PBEsol+SOC predicts that Zn4NiPt5 (space group P4/mmm) has a density of states within about 0.2 eV of the Fermi level of 0.568 states/eV per atom, a largest spin moment on one atom of 0.544 μB and a largest orbital moment on one atom, in size of 0.026 μB.